formula; symmetry; expt.; method; modulus of rigidity (G) [GPa]; tensile modulus [GPa]
orthorhombic RbAsOF₂; P2₁2₁2₁, #19; -; DFT-r2SCAN; 14; 34
Y2Sc2Te3Se2S2; P-1; -; DFT-r2SCAN; 28; 69
trigonal PbAs₂O₆; P3̄1m, #162; -; r2SCAN+rVV10; 63; 164
CaTa4O11; P6322; -; DFT-r2SCAN; 57; 155
ZnSc4Ge3O4; P-4m2; -; DFT-PBEsol; 41; 108
Co7Ni8Ga; P4/mmm; -; DFT-r2SCAN; 88; 232
ScAlO3; P21/c; ScAlO3 (perovskite, Pnma): shear modulus = 140 GPa (isotropic aggregate); DFT-r2SCAN; 73; 191
TaNbVIr3Ge3; Imm2; -; DFT-r2SCAN; 81; 214